Simulation summary

At the r2SCAN ΔSCF on HSE06 geometries level, a Si atom (bonded to 1 S at 2.05 Å and 3 Si at 2.30 to 2.41 Å; bonded to the added S; 0.7 Å into the Si from the interface) at a Si dangling bond (backed by three Si, a model of the Pb1 centre) with added S (charge -1; at the interface) in a stack of SiO₂ on (001)-oriented Si (remark: atoms' shifts narrowly missed their lab check; one small model of the interface; the frozen core made Si's shifts 12% too large in test molecules) shows a binding-energy shift of the Si 2p photoemission line from its mean position in the defect-free Si interior of -0.43 eV.
At the HSE06 ΔSCF level, a Si atom (bonded to 3 O at 1.62 to 1.67 Å and 1 Si at 2.48 Å; 1.4 Å from the defect's centre; 4.4 Å into the amorphous SiO2 from the interface) at an O vacancy (charge 0; 5.4 Å into the amorphous SiO2 from the interface) in a stack of SiO₂ film on (1-100)-oriented 4H-SiC (remark: atoms' shifts narrowly missed their lab check; one small model of the interface; the frozen core made Si's shifts 12% too large in test molecules) shows a ΔEB(Si 2p) relative to the same atom in the defect-free system of -0.64 eV.
At the PBEsol ΔSCF on HSE06 geometries level, a Si atom (bonded to 4 O at 1.58 to 1.73 Å; 2.6 Å from the defect's centre; 0.7 Å into the amorphous SiO2 from the interface) at an O vacancy (charge +2; 1.9 Å into the amorphous SiO2 from the interface) in a stack of m-phase HfO₂(001) on an amorphous SiO₂ layer (remark: atoms' shifts narrowly missed their lab check; one small model of the interface; includes a wider rearrangement of the stack; the frozen core made Si's shifts 12% too large in test molecules; not converged with the cell's size) shows a Si 2p binding energy shift relative to the average inside the defect-free amorphous SiO₂ of -0.23 eV and an initial-state contribution to the Si 2p core-level shift relative to the mean line position inside defect-free amorphous SiO₂ of 0.27 eV.
According to HSE06 ΔSCF, a Si atom (bonded to 1 H at 1.48 Å, 2 Si at 2.34 to 2.36 Å and 1 Ge at 2.39 Å; bonded to the added H; 1.5 Å into the Si0.75Ge0.25 from the Si0.75Ge0.25/SiO2 interface at the channel's upper face) at a Si vacancy with added 3 H (charge 0; spin moment 1 μB; 2.9 Å into the Si0.75Ge0.25 from the Si0.75Ge0.25/SiO2 interface at the channel's upper face) in a stack of HfO2/SiO2 on Si0.75Ge0.25(001) strained to Si (remark: atoms' shifts narrowly missed their lab check; one small model of the interface; the alloy is an ordered stand-in; the mean of any spin-split line; the frozen core made Si's shifts 12% too large in test molecules) has a ΔEB(Si 2p) relative to the same atom in the defect-free system of -0.07 eV.